Computed values

According to PBEsol on HSE06 geometries, a Ge substitutional on N (Ge_N) in wurtzite gallium mononitride in P6_3mc (charge +1, spin 1, about C3v symmetry, nucleus: Ga with 4 N at 1.94 to 1.97 Å, 3.69 Å from the atom with the most spin, mean of 6 alike) has an e²qQ/h for ⁶⁹Ga of 7.73 MHz and a Voronoi atomic spin population ρ of 0.000 electrons.